First-principles data

With r2SCAN+D3(BJ), we obtain for a 2D sheet of Hf2SnSe6 [P-31m, trigonal] (4 layers) an ionization potential of 6.11 eV.

With DFT (r2SCAN), we obtain for a La3NPBi(010) slab [P21/m, monoclinic] (4.3 Å film) an ionization potential of 3.11 eV.

Calculations on the (110) surface of CsRb4Br5 [I4/mmm] (13.9 Å film) with HISS+SOC yield an ionization potential of 6.79 eV.

With DFT-LDA, we obtain for the (010) surface of Ga4AlP3Sb2 [Cm] (8.1 Å film) an ionization potential of 5.17 eV.

Calculations on a BeCdSSe(11-20) slab [P3m1, trigonal] (13.3 Å film) with DFT (PBEsol) yield an ionization potential of 5.22 eV.

With hybrid DFT (HSE06), we obtain for a Ta2NiGe(010) slab [P21/m, monoclinic] (5.4 Å film) an ionization potential of 4.35 eV.

With DFT-LDA, we obtain for a 2D sheet of Bi2Se2Te [R3m, rhombohedral] (1 layer) (remark: doubtful) an ionization potential of 5.57 eV.

With DFT (PBEsol), we obtain for a Cs2NaCrF6(110) slab [Fm-3m, cubic] (9.2 Å film) an ionization potential of 4.27 eV.

With DFT-LDA, we obtain for a CaMgGe(001) slab [Pnma, orthorhombic] (16.6 Å film) an ionization potential of 2.52 eV.

With DFT (PBEsol), we obtain for the (010) surface of Ga2AlP3 [Cc] (17.3 Å film) an ionization potential of 5.42 eV.

Calculations on an AgInHfS3(010) slab [Cmcm, orthorhombic] (7.5 Å film) with DFT (r2SCAN) yield an ionization potential of 4.82 eV.

With DFT (PBEsol), we obtain for a GaAl4P2As3(11-20) slab [R3m, rhombohedral] (5.9 Å film) an ionization potential of 5.43 eV.

With hybrid DFT (HSE06), we obtain for a beta-BFO(100) slab [Pnma, orthorhombic] (8.3 Å film) (remark: not the ground state) an ionization potential of 6.11 eV.

With DFT (r2SCAN), we obtain for a TlCrVI6(11-20) slab [P312, trigonal] (3.5 Å film) (remark: doubtful: a label or description may not fit the structure that was computed) an ionization potential of 5.63 eV.

Calculations on a Ga3N2P(10-10) slab [P31m, trigonal] (5.1 Å film) with DFT (PBEsol) yield an ionization potential of 5.65 eV.

Calculations on a Cd2ZnSe3(10-10) slab [P31m, trigonal] (12.6 Å film) with WC yield an ionization potential of 5.74 eV.

With HSE06+D3(BJ), we obtain for a 2D sheet of HfZrTi2Se8 [C2/m, monoclinic] (2 layers) (remark: doubtful: this k-mesh is coarse for a metal) an ionization potential of 5.75 eV.

With sX-LDA, we obtain for a sodium cyanamide(100) slab [C2/m, monoclinic] (11.8 Å film) an ionization potential of 4.74 eV.

With rev-vdW-DF2, we obtain for a 2D sheet of γ-palladium dichloride [P21/c, monoclinic] (2 layers) an ionization potential of 6.44 eV.

With DFT (r2SCAN), we obtain for a CuHg2InSe4(010) slab [Cm, monoclinic] (6.3 Å film) an ionization potential of 5.13 eV.

Calculations on a PbSnSe2(001) slab [Cmmm, orthorhombic] (15.1 Å film) with BEEF-vdW yield an ionization potential of 4.31 eV.

With DFT (r2SCAN), we obtain for a calcium nitride(11-20) slab [P-3m1, trigonal] (9.6 Å film) an ionization potential of 2.94 eV.

Calculations on a barium zincate(010) slab [Pna21, orthorhombic] (7.3 Å film) with r2SCAN+D3(BJ) yield an ionization potential of 4.16 eV.

With DFT (PBEsol), we obtain for a BeZn2STe2(10-10) slab [P63mc, hexagonal] (6.9 Å film) an ionization potential of 5.06 eV.